When an In atom (neighbours O at 2.08, 2.12, 2.23, 2.33 and 2.35 Å; nearest metal Ga at 2.83 Å; 3.31 Å from the defect) with the most spin in its sphere at an O vacancy holding one H (charge 0; as H on metal; the missing O was bonded to 1 In, 2 Ga and 1 Zn; nearest metals Ga at 1.8 Å, Zn at 2.1 Å, In at 2.3 Å, Ga at 2.4 Å and In at 3.3 Å) in a-InGaZnO₄ is calculated with LAK on r2SCAN geometries (remark: a learned potential made the glass; it may ionize in a larger cell; this form is never the stable one in HSE06), the atomic s spin population ρs in the PAW sphere is 0.111 electrons, the p-projected spin density integrated over the atomic PAW sphere is 0.059 electrons and the spin-up minus spin-down d occupation in the atom's PAW sphere is 0.005 electrons.
We ran r2SCAN on an O atom (neighbours Ga at 1.89 Å (which has 3 O), Ga at 1.98 Å (5 O), Zn at 2.04 Å (4 O), Zn at 2.24 Å (5 O); 3.48 Å from the defect) at an O vacancy holding one H (charge 0; as H on metal; the missing O was bonded to 2 In, 1 Ga and 1 Zn; nearest metals In at 2.0 Å, Zn at 2.2 Å, Ga at 2.4 Å, In at 2.9 Å and Ga at 3.5 Å) in amorphous In-Ga-Zn oxide (In:Ga:Zn = 2:3:1) (remark: a learned potential made the glass; it may ionize in a larger cell; this form is never the stable one in HSE06) and found that its atomic s spin population ρs in the PAW sphere is 0.007 electrons and its p-projected spin density integrated over the atomic PAW sphere is 0.099 electrons.